Pb2TiNbO6 (P4/mmm), (001) plane strained biaxially by -1% by r2SCAN -> mean density of states in a window of roughly ±0.2 eV centred on E_F 0.235 states/eV per atom, E(ε) − E(0) 3.061 meV per atom, avg. in-plane stress (+ = tension) -3.926 GPa
LiScSTe (P3m1), cell parameters taken from LiLuSTe by HSE06 -> computed bandgap energy 2.1 eV
Ti4C2GeZn (P-6m2) by LDA -> mean density of states in a window of roughly ±0.2 eV centred on E_F 0.526 states/eV per atom
MgV2O5 (Cmcm) by HISS -> magnetization M 0.2 Bohr magnetons per atom
Nb2Al (Fmmm) by HSE06 (remark: doubtful: it includes the strain energy of another functional's geometry) -> formation energy from the elements -0.3 eV per atom
Cs2TlIrCl6 (Fm-3m) by PBEsol -> formation energy from the elements -1.3 eV per atom
LuTlSSe (P-6m2) by PBEsol -> formation energy from the elements -1.4 eV per atom
In2Ga3As4Sb (Cm) by GFN1-xTB (tight binding) -> lowest q = 0 optical phonon frequency ν_opt (minus sign if imaginary) 23.01 cm-1
LiSnAs (R-3m), (10-10) plane strained biaxially by -3% by PET-OMAD-S (machine-learned potential) -> E(ε) − E(0) 8.770 meV per atom, avg. in-plane stress (+ = tension) -2.227 GPa
SbSCl (C2/m) by HSE03 -> computed bandgap energy 1.8 eV
Bi3O4Br (P4/mmm) by M06 -> strong-absorption onset (α = 10 μm⁻¹) 4.567 eV, reflectivity R(λ = 589 nm) 16.26 %, 589 nm refractive index 2.351, k at 589 nm 0.000, 193 nm refractive index 2.867, k at 193 nm 1.396
GaAs (P4_2/mnm), (001) plane strained biaxially by +2.4% by evGW0@r2SCAN -> computed direct gap E_g,dir 1.243 eV [experiment: unstrained GaAs (sphalerite, F-43m): band gap 1.42 eV (298 K)]
HfRuTi2N2 (Pm) by PBEsol -> mean atomic volume 12 Å³ per atom
PtV2Si2 (P4/mbm) by MACE-MPA-0 (machine-learned potential) -> formation energy from the elements -0.6 eV per atom
TaNbAu10 (C2/m) by r2SCAN -> mass per unit volume 17.63 g/cm³, average nearest-neighbour interatomic distance 2.792 Å, unit-cell parameter a 8.805 Å, lattice parameter b 7.979 Å, c 6.406 Å, ∠(a, c) of the conventional cell 110.1 degrees
V6AlSb (Pm-3) by OFR2 (remark: doubtful: it includes the strain energy of another functional's geometry) -> formation energy from the elements -0.2 eV per atom